Calculated properties

Q: What does HISS give for near-interface trivalent silicon (two Si back bonds, one O back bond), SiO₂ on Si(001) (1.2 Å into the Si from interface 1, total charge 0, reaction: Si• + HF → Si-F + H) (remark: one path at one site in one model; not checked against measurements)?
A: The reaction energy referenced to isolated reactants, with the products fully separated is -0.36 eV.

Q: What does r²SCAN+rVV10 give for a Ge DB (Ge_2Si back-bonded) near SiO₂/relaxed Si₀.₂₅Ge₀.₇₅(001) (0.5 Å into the Si0.25Ge0.75 from interface 2, total charge 0, reaction: Ge• + HCl → Ge-Cl + H) (remark: one path at one site in one model; not checked against measurements)?
A: The reaction energy referenced to isolated reactants, with the products fully separated is 0.93 eV.

Task: estimate the RPBE result for a Si dangling bond (backed by three C) near the interface of SiO2 on the polar faces of 4H-SiC (0.8 Å into the 4H-SiC from interface 1, the Si face, (0001), of 4H-SiC against SiO2, total charge 0, reaction: Si• + HF → Si-F + H) (remark: one path at one site in one model; not checked against measurements).
Answer: reaction energy referenced to isolated reactants, with the products fully separated 0.53 eV

Task: estimate the HSE06 result for a Si dangling bond (backed by three Si, a centre of the Pb family) near the interface of SiO₂-covered Si(110) capped with HfO₂ (0.8 Å into the Si from interface 4, the lower (110) face of Si against SiO2, total charge 0, reaction: Si• + H2 → Si-H + H) (remark: one path at one site in one model; this method missed its lab check).
Answer: reaction energy referenced to isolated reactants, with the products fully separated 1.17 eV